First-principles data

r²SCAN + T-matrix predicts that the point defect O_{i} in cubic BN (boron nitride) (space group F-43m, no. 216) (q = +1, 1 unpaired spin) (remark: not checked against measurements; the defect's scattering is probably a little low; a charged defect's resonance can depend on the cell's size; leaves out scattering by the defect's spin or reorientation) has a frequency of the lowest phonon-scattering resonance, sharp or broad, determined from scattering phase shifts of 10 THz.

HSE06 (partly with r²SCAN force constants) + T-matrix predicts that Bi on Si's site in zinc-blende GeSi (space group F-43m) (ordered model, charge +1) (remark: not checked against measurements; from a small supercell, whose images affect the defect strongly; the real, disordered material conducts heat much less well) has a frequency of the lowest phonon-scattering resonance, sharp or broad, determined from scattering phase shifts of 1.8 THz.

r²SCAN + T-matrix predicts that the point defect Bi_{Si} in Si (elemental silicon) (q = +1) (remark: not checked against measurements) has a frequency of the lowest phonon-scattering resonance, sharp or broad, determined from scattering phase shifts of 2.1 THz.

HSE06 (partly with r²SCAN force constants) + T-matrix gives K on C's site in 4H-SiC (space group P63mc) (4H polytype, hexagonal (h) C site, charge +1, 2 unpaired electrons) (remark: not checked against measurements; the defect's scattering is probably a little low; a charged defect's resonance can depend on the cell's size; leaves out scattering by the defect's spin or reorientation; from a small supercell, whose images affect the defect strongly) a frequency of the lowest phonon-scattering resonance, sharp or broad, determined from scattering phase shifts of 3.9 THz.

r²SCAN + T-matrix gives the point defect Te_{C} in diamond (carbon) (q = +1, 1 unpaired spin) (remark: not checked against measurements; leaves out scattering by the defect's spin or reorientation) a frequency of the lowest phonon-scattering resonance, sharp or broad, determined from scattering phase shifts of 5.0 THz.

HSE06 (partly with r²SCAN force constants) + T-matrix gives the point defect Na_{In} in rhombohedral ZnInGaO4 (IGZO) (space group R3m, no. 160) (ordered structure, -2 charge state) (remark: not checked against measurements; the defect's scattering is probably a little low; a charged defect's resonance can depend on the cell's size; the change in the bonds probably reaches beyond the atoms calculated; the real, disordered material conducts heat much less well) a frequency of the lowest phonon-scattering resonance, sharp or broad, determined from scattering phase shifts of 3.1 THz.

r²SCAN + T-matrix gives the point defect Fe_{Si} in beta-trisilicon tetranitride (charge state -2, 4 unpaired electrons) (remark: not checked against measurements; the defect's scattering is probably a little low; a charged defect's resonance can depend on the cell's size; leaves out scattering by the defect's spin or reorientation; this method makes the pure crystal's conductivity far too high) a frequency of the lowest phonon-scattering resonance, sharp or broad, determined from scattering phase shifts of 3.2 THz.

PBEsol (partly with r²SCAN force constants) + T-matrix predicts that the point defect Ta_{Ga} in monoclinic gallia (q = +2 defect at the Ga(oct) position) (remark: not checked against measurements; the defect's scattering is probably a little low; a charged defect's resonance can depend on the cell's size) has a frequency of the lowest phonon-scattering resonance, sharp or broad, determined from scattering phase shifts of 2.1 THz.